Task: estimate the BEEF-vdW + harmonic transition-state theory on rescaled rev-vdW-DF2 geometries and vibrations result for B migration (outward) at Al3Ta(110) (Al termination) (1.4 B atoms/nm², from the most stable subsurface site within 2.15 Å of the surface to the most stable surface site) (remark: not checked against measurements; a lower route may have been missed; the saddle leads to a state with a displaced host atom).
Answer: log10 k (k in s⁻¹) at 200 °C 0.4, log10 k (k in s⁻¹) at 300 °C 2.6 and log10 k (k in s⁻¹) at 400 °C 4.2

Task: estimate the optB88-vdW//rev-vdW-DF2 result for the reaction CH3CH2CH3* → CH3CHCH3* + H* on Si/Ti-terminated C54-TiSi2(131) (axes a < b < c) (remark: the same calculation in rev-vdW-DF2 missed its lab check).
Answer: ETS − EIS, with the adsorbed reactant as initial state 0.93 eV and transition-state energy relative to the gas-phase reactant 0.20 eV

Task: estimate the binary-encounter-Bethe (BEB) theory on Hartree-Fock orbitals with an ωB97M-V threshold result for gaseous GaCl2(OMe) (name: dichloro(methoxo)gallium) (remark: not checked against measurements).
Answer: total EI cross section (12 eV) 0.0987 Å², total EI cross section (15 eV) 1.13 Å², total EI cross section (20 eV) 3.88 Å², total EI cross section (30 eV) 7.92 Å², total EI cross section (50 eV) 11.5 Å² and total EI cross section (70 eV) 12.4 Å²

Task: estimate the ωB97M-V//ωB97X-D3(BJ) result for the gas-phase silylation reaction IrCl3 + SiH4 → Ir(SiH3)Cl2 + HCl (remark: not checked against measurements; strong spin-orbit coupling is left out).
Answer: reaction enthalpy ΔHr (298 K) -94.1 kJ mol⁻¹, Gibbs free energy change for the reaction at 100 °C and 1 bar -97.4 kJ mol⁻¹, Gibbs free energy change for the reaction at 200 °C and 1 bar -98.3 kJ mol⁻¹, Gibbs free energy change for the reaction at 300 °C and 1 bar -99.3 kJ mol⁻¹ and Gibbs free energy change for the reaction at 400 °C and 1 bar -100.4 kJ mol⁻¹

Task: estimate the HSE06+rVV10 on r²SCAN+rVV10 geometries result for one iridium atom on an unsupported 1T-HfSe2 monolayer with two selenium vacancies, one on each side, at the closest possible distance (remark: not checked against measurements; the empty opening is metastable; leaving the opening costs more).
Answer: through-plane migration barrier across the sheet from the landing site 1.58 eV

Q: What does r²SCAN molecular dynamics give for a lattice Si atom given an initial recoil energy in Si (space group Fd-3m, no. 227) (T = 0 K, 144 atoms, CN = 4 (Si), initial velocity along [0.72 1 0.27], 24° off the PKA→bonded neighbor vector, impact parameter b = 1.0 Å to Si 2.1 Å ahead) (remark: not checked against measurements; may be too low, as the damage wasn't relaxed; from the kinematics of one head-on collision with a free atom)?
A: The minimum hydrogen ion kinetic energy to reach the recoil threshold for any stable defect is 147 eV, the minimum helium ion kinetic energy to reach the recoil threshold for any stable defect is 45.1 eV, the minimum boron ion kinetic energy to reach the recoil threshold for any stable defect is 24.5 eV, the minimum fluorine ion kinetic energy to reach the recoil threshold for any stable defect is 20.5 eV, the minimum argon ion kinetic energy to reach the recoil threshold for any stable defect is 20.3 eV and the minimum arsenic ion kinetic energy to reach the recoil threshold for any stable defect is 24.8 eV.

Q: What does r²SCAN on r²SCAN+rVV10 geometries give for a C atom (in C16H41HfN4; bonded to 3 H and C; 2.5 Å above the adsorbate-free surface's top heavy atom) of reacted Hf(NEt2)4 (turned into C16H41HfN4 (with H from the slab, on O)) on hydroxylated α-cristobalite SiO2(101) (single silanols, 4.9 OH/nm²) (coverage 0.61 × 10¹⁴ cm⁻²) (remark: other products may be lower)?
A: The Bader atomic charge q(C) in the electronic ground state is -0.04 e, the Bader charge of C with the core hole (hole charge included) is -1.14 e and the Bader electron gain ΔN of the adsorbate in response to core ionization (overestimates the transferred charge) is 0.05.

Task: estimate the r²SCAN-D4/SMD//B3LYP-D4 result for the aqueous reaction of [Al(OH)3-NH2]⁻, a cluster representing AlN in basic solution, with HF2⁻ to cleave the Al-N bond (3 additional explicit H₂O, etchant at 1 mol L⁻¹, path starting with binding of the new group at the metal center) (remark: this method missed its lab check; continuum solvation is poor at so high a charge; includes the metal's uptake of water; the metal may hold too few waters).
Answer: ΔGRC relative to isolated reactants (T = 25 °C) -47.7 kJ mol⁻¹, ΔG of TS1 for Al-F bond formation at 25 °C with respect to the separate reactants -34.2 kJ mol⁻¹, Gibbs free energy of the intermediate (bond intact, new non-water ligand on the metal) relative to the separated reactants at 25 °C -84.1 kJ mol⁻¹, ΔG‡(TS2) with respect to the separated reactants for Al–N bond scission at 25 °C -70.8 kJ mol⁻¹ and free energy of the product complex with respect to the isolated reactants at 25 °C -85.7 kJ mol⁻¹

Q: What does PBE0-D3(BJ) give for the gas-phase reaction SiHMe(OEt)2 → SiHMe(OH)(OEt) + C2H4 (remark: not checked against measurements)?
A: The ΔrH(298 K) is 68.8 kJ mol⁻¹ and the reaction entropy at a temperature of 298 K and a pressure of 1 bar is 162 J/(mol K).

Task: estimate the ωB97X-D3(BJ) result for gaseous ZrCl2Br2 (name: dibromodichlorozirconium).
Answer: distance from the zirconium centre to a ligand chlorine atom 2.309 Å, distance from the zirconium centre to a ligand bromine atom 2.455 Å, Br–Zr–Br angle 109 °, smallest ∠(Br–Zr–Cl) 109 °, maximum bond angle θ(Br-Zr-Cl) 110 ° and Cl–Zr–Cl angle 109 °

Task: estimate the ωB97M-V with measured sublimation enthalpies result for the reaction MoO2Br2(g) + H2(g) → Mo(s) + O2(g) + 2 HBr(g) (remark: this method missed its lab check).
Answer: ΔH_298K for the reaction 3.82 eV

Q: What does LC-ωPBE-D3(BJ)/SMD//B3LYP-D4 give for the aqueous reaction with reactants Cl2 and GeH2(SiH3)2 and products SiH3Cl and GeH2Cl(SiH3) (un-ionized molecules at 1 M in pure water, without explicit solvation) (remark: checked against only a few measurements)?
A: The free energy of reaction ΔGr (T = 25 °C) is -326.5 kJ mol⁻¹.